First-principles data

Crystal & Space group & System & measured & Functional & Remark & γ$_{surf}$ [J m⁻²] \\
\hline
orthorhombic Ca$_{2}$Cu$_{3}$O$_{5}$ & No. 65 & (1 0 0) surface plane, 5.8 Å slab & - & WC & - & 1.24 \\
tetragonal Co$_{4}$CuGa$_{5}$ & No. 123 & (1 1 0) surface plane, 4.0 Å slab & - & r2SCAN meta-GGA & - & 1.26 \\
hexagonal Ta$_{4}$ZnGaC$_{2}$ & No. 187 & (11$\bar{2}$0) surface plane, 6.2 Å slab & - & optB88-vdW & doubtful: it includes the strain energy of another functional's geometry & 2.80 \\
orthorhombic Hg$_{2}$Zn$_{3}$S$_{5}$ & No. 44 & (1 0 0) surface plane, 7.8 Å slab & - & Stillinger-Weber (force field) & - & 0.93 \\
monoclinic InAlTe$_{3}$ & No. 14 & (1 0 0) surface plane, 12.4 Å slab & - & DFT-LDA & doubtful: it includes the strain energy of another functional's geometry & 0.22 \\
Lu2Au2In & P4/mbm & (100) surface, 3.9 Å film & - & r²SCAN+SOC & - & 1.33 \\
orthorhombic Pd$_{2}$Au$_{3}$In$_{8}$ & No. 65 & (0 1 0) surface plane, 13.0 Å slab & - & r2SCAN meta-GGA & - & 0.94 \\
ZnTe & Pmmn & (001) surface, 8.6 Å film & ZnTe (F-43m): surface energy 0.56 J/m² ((110) face, fracture energy, fracture experiments) & DFT (PBEsol) & - & 0.82 \\
tetragonal TiNb$_{4}$Ge$_{3}$ & No. 140 & (1 0 1) surface plane, 4.5 Å slab & - & r2SCAN meta-GGA & - & 1.89 \\
tetragonal Ru$_{2}$Co$_{3}$Al$_{5}$ & No. 123 & (1 1 0) surface plane, 8.2 Å slab & - & DFT (PBEsol) & - & 2.47 \\
trigonal V$_{4}$Au$_{2}$CN & No. 164 & (10$\bar{1}$0) surface plane, 7.6 Å slab & - & PET-OMat-S (machine-learned potential) & - & 2.18 \\
cubic BaSrAgBi & No. 216 & (1 1 0) surface plane, 11.5 Å slab & - & DFT (PBEsol) & - & 0.51 \\